First-principles data

optB88-vdW predicts that cubic barium difluoride (space group Fm-3m, #225) (-1.6% biaxial strain in the (110) plane) has an elastic strain energy of 3.484 meV per atom and a ⟨σ∥⟩ (tension positive) of -1.592 GPa.

r2SCAN+SOC predicts that In₂GaAs₂Sb (space group P3m1, #156) (+0.8% uniaxial strain along [0001]) has an elastic strain energy of 0.557 meV per atom and a uniaxial stress (+ tensile, − compressive) of 0.774 GPa.

DFT (PBEsol) predicts that GaAl6P4As3 (space group R3m) (-2% biaxial strain in the (11-20) plane) has an elastic strain energy of 8.835 meV per atom and a ⟨σ∥⟩ (tension positive) of -3.338 GPa.

DFT (PBEsol) gives Be3MgSeTe3 (space group R3m) (-0.8% uniaxial strain along [0001]) an elastic strain energy of 0.517 meV per atom and a uniaxial stress (+ tensile, − compressive) of -0.894 GPa.

PET-OMat-S (machine-learned potential) gives ordered RhCd₀.₅Hg₁.₅ (space group Cmmm, #65) (+3% uniaxial strain along [010]) an elastic strain energy of 3.368 meV per atom and a uniaxial stress (+ tensile, − compressive) of 1.955 GPa.

PET-OMAD-S (machine-learned potential) gives CaCu4P2 (space group R-3m) (+1% biaxial strain in the (0001) plane, other dimensions held) an elastic strain energy of 2.440 meV per atom and a ⟨σ∥⟩ (tension positive) of 2.672 GPa.

DFT (r2SCAN) gives Al2B3N5 (space group I-4m2) (+2% biaxial strain in the (100) plane) an elastic strain energy of 13.44 meV per atom and a ⟨σ∥⟩ (tension positive) of 14.26 GPa.

MACE-MPA-0 (machine-learned potential) predicts that Ba3OS2 (space group P-3m1) (+1.6% uniaxial strain along [1-100]) has an elastic strain energy of 0.855 meV per atom and a uniaxial stress (+ tensile, − compressive) of 0.569 GPa.

PET-OMAD-S (machine-learned potential) gives sodium lithium indium telluride (NaLiIn₂Te₄) (space group I-4, #82) (+1.5% shear strain between [001] and [100]) an elastic strain energy of 0.233 meV per atom and a shearing stress of 0.128 GPa.

hybrid DFT (HSE06) predicts that Ta2PtPd (space group Cmmm) (+1% biaxial strain in the (001) plane) (remark: doubtful) has an elastic strain energy of 5.051 meV per atom.

DFT (r2SCAN) predicts that ditantalum pentoxide (space group Cmmm, #65) (+1.2% shear strain between [100] and [010]) has an elastic strain energy of 0.095 meV per atom and a shearing stress of 0.184 GPa.

DFT (PBEsol) predicts that Sr3Ca3SnS8 (space group R-3m) (+3% uniaxial strain along [11-20]) has an elastic strain energy of 4.777 meV per atom and a uniaxial stress (+ tensile, − compressive) of 1.988 GPa.

DFT (PBEsol) gives rock-salt zinc monoxide (space group Fm-3m, #225) (+1.5% uniaxial strain along [001], other dimensions held) an elastic strain energy of 0.948 meV per atom and a uniaxial stress (+ tensile, − compressive) of 3.554 GPa.

MACE-MPA-0 (machine-learned potential) predicts that ZnInAsSe (space group R3m, #160) (+0.5% biaxial strain in the (0001) plane) has an elastic strain energy of 0.446 meV per atom and a ⟨σ∥⟩ (tension positive) of 0.529 GPa.

rev-vdW-DF2 gives 1T-HfS2 (space group P-3m1) (+3.6% uniaxial strain along [1-100], other dimensions held) an elastic strain energy of 11.80 meV per atom and a uniaxial stress (+ tensile, − compressive) of 4.817 GPa.

DFT-LDA gives ZrAuIn intermetallic (space group F-43m, #216) (-1.5% biaxial strain in the (111) plane) an elastic strain energy of 7.979 meV per atom and a ⟨σ∥⟩ (tension positive) of -3.765 GPa.